DFT results

crystal; space group; system; functional; result
rhombohedral Ni6Nb2Ta5 (10-11) surface; R-3m, #166; film 4.2 angstroms in thickness; r2SCAN; "average nearest-neighbour interatomic distance 2.477 Å; distance between the top and bottom atomic planes of the slab 3.349 Å; minimum interatomic distance 2.361 Å"
orthorhombic B5PAs2Sb2; Imm2, #44; -; PBEsol; bulk modulus B 128 GPa
monoclinic Bi2Sb4S4Te5; Cm, #8; -; r²SCAN+D3(BJ); enthalpy of formation -0.3 eV atom⁻¹
tetragonal AgPd5Sc4 (110) surface; P4/mmm, #123; film 9.3 angstroms in thickness; r2SCAN; calculated energy gap 0.0 eV